[HSE06] Mo2W2Nb3(10-11) [R-3m], 11.5 Å thick film: computed band gap = 0.00 eV
[r2SCAN] CuNb5(1 0 1) [P4/mmm], 12.4 Å thick film: density of states within about 0.2 eV of the Fermi level = 0.953 states/eV per atom
[r2SCAN] Ba3PAs [Cmmm], Se substituting for As (4-fold site), 1 in 6: lattice constant a = 10.98 Å, lattice constant b = 15.80 Å, lattice constant c = 4.533 Å, change in volume per atom = 0.755 %
[r2SCAN] MoSi2-type AlCr2, In incorporated on the Al sublattice (In(Al)), on 1 of 9 sublattice sites (remark: doubtful: the average over energy may be far from the value at the Fermi level itself, and can even change the other way): density of states within about 0.4 eV of the Fermi level = 0.722 states/eV per atom
[HSE06] MoHf3C2Si2 [P3m1], neutral missing C atom (V(C)) (next to 3 Hf and 3 Mo), supercell of 32 atoms: density of states within about 0.4 eV of the Fermi level = 0.277 states/eV per atom
[r2SCAN] Ir4SeO7 [P1], pair in the middle configuration: shortest distance between the two Se atoms = 2.956 Å
[PBEsol] Mo3Nb2Ti(0 1 0) [Cmm2], 9.0 Å thick film: work function = 4.61 eV
[r2SCAN] Al2Au2MgBa [P-3m1]: lattice constant a = 4.503 Å, lattice constant c = 7.918 Å, density = 7.279 g/cm³, mean distance to the nearest neighbour = 2.831 Å, shortest distance between two atoms = 2.600 Å
[HSE06] Zn8VHf3 [Cm]: density of states within about 0.4 eV of the Fermi level = 0.332 states/eV per atom, spin polarisation near the Fermi level = -7.01 %, largest spin moment on one atom = 2.868 μB
[r2SCAN] Zr8Bi [I4/mmm]: lattice constant a = 9.920 Å, lattice constant c = 4.272 Å
[PBEsol] ordered In0.75Al0.25As0.75Sb0.25 [Pm], neutral In-on-Sb antisite (In(Sb)), supercell of 32 atoms: computed gap between filled and empty levels = 0.000 eV
[r2SCAN] SnInAg5 [P4/mmm], Ge incorporated on the Sn sublattice (Ge(Sn)), on 1 of 4 sublattice sites (remark: doubtful: a reported test of magnetic order or of stability may not show what is said of it): lattice constant a = 4.296 Å, lattice constant c = 7.528 Å
[HSE06] PdNi7Zr4Sb4 [P-6m2], dopants on nearby sites: density of states within about 0.4 eV of the Fermi level = 0.440 states/eV per atom
[AM05] Al7Rh2Ru5 [P2/m], Ag incorporated on the Ru sublattice (Ag(Ru)) (site 2 of 3), on 1 of 10 sublattice sites: density of states within about 0.4 eV of the Fermi level = 0.529 states/eV per atom
[r2SCAN+rVV10] WCo4Al [P-3m1], (10-10) surface, 8.0 Å film: net magnetic moment = 1.12 μB/atom
[PBEsol] ScW [P4/nmm], (001) surface, 22.5 Å film: density of states within about 0.2 eV of the Fermi level = 0.802 states/eV per atom